First-principles data

AlAsIn3N3 (#6), +2.4% biaxial strain in the (100) plane, other dimensions held
functional: r2SCAN+rVV10
calculated E_g: 0.00 eV

Co5Ti (#8), -0.75% biaxial strain in the (010) plane
functional: r²SCAN
remark: doubtful: a reported test of magnetic order or of stability may not show what is said of it
net magnetic moment μ: 1.06 μB per atom

C5H5ClIAs (#11), at 2 GPa
functional: TASK
calculated direct gap E_g,dir: 2.933 eV

Co2Fe2Ni (#160)
functional: SevenNet-l3i5 (machine-learned potential)
remark: without LO-TO splitting
highest Γ-point phonon frequency: 351 cm-1